DFT results

PET-OMat-S (machine-learned potential) gives orthorhombic AuCuNiSn in Ama2, #40 a lowest Γ-point phonon frequency excluding acoustic modes (imaginary reported as negative) of 35.36 cm^-1.

SevenNet-0 (machine-learned potential) gives Pt3Ni3Cd2 in Pmmm a lowest Γ-point phonon frequency excluding acoustic modes (imaginary reported as negative) of 55.86 cm^-1.

MACE-MPA-0 (machine-learned potential) predicts that orthorhombic SbAlBP3 in Imm2, #44 (remark: doubtful: it relaxed to a cell whose proportions differ from the given one's by over 8%) has a lowest Γ-point phonon frequency excluding acoustic modes (imaginary reported as negative) of 54.64 cm^-1.

SevenNet-0 (machine-learned potential) gives TiRuCN in R3m a lowest Γ-point phonon frequency excluding acoustic modes (imaginary reported as negative) of 40.18 cm^-1.